DFT results

At the ωB97M-V//ωB97X-D3(BJ) level, the abstraction reaction WO2Cl2 + SiH3 → WO2Cl + SiH3Cl in the gas phase (remark: this method missed its lab check on activation energies; strong spin-orbit coupling is left out) shows a H(TS) − H(separated reactants) at 298 K on the doublet (S = 1/2) surface of -20.5 kJ/mol.
At the r2SCAN+rVV10 level, the band of the Ge-H stretch of GeH bonded to Ge and two Si (2 modes per cell) at the reacting site before the step H* + H* → H2(g) (at two bonded surface atoms (Ge-H and Ge-H)) on Si(110):H (1.3 nm² supercell) shows an intensity-weighted average harmonic wavenumber of 2066 cm^-1, a band position with Morse anharmonic correction of 1985 cm^-1 and a harmonic frequency of the deuterated isotopologue (D replacing H) of 1471 cm^-1.
At the PBEsol on r2SCAN+rVV10 geometries level, Lu in place of Al at the 180° domain wall on (11-20) in wurtzite AlN (the armchair inversion boundary, charge 0, one defect per 107 Å² of wall, wall moving held flat) (remark: not checked against measurements) shows an activation energy of the single wall step that crosses the defect, taken in the easier direction of 1.700 eV, a barrier to the wall stepping through the defect in the less favorable direction of 1.700 eV, an overall migration barrier of the domain wall past the defect in the easier direction of 1.943 eV, an overall energy barrier for the domain wall to pass the defect, harder direction of 1.943 eV and a pristine-wall migration barrier for the same area of wall of 1.873 eV.
According to rev-vdW-DF2, a layer of adsorbed NO on Si-terminated HfSi(210) (lattice parameters b < c < a) (1.07 nm² surface supercell) (remark: at best metastable in rev-vdW-DF2; lies above a mixture of thinner and denser layers in rev-vdW-DF2) has a work function at a coverage of 6.5 per nm² of 6.33 eV and an average QTAIM (Bader) charge per adsorbate at 6.5 nm⁻² of -1.81 e.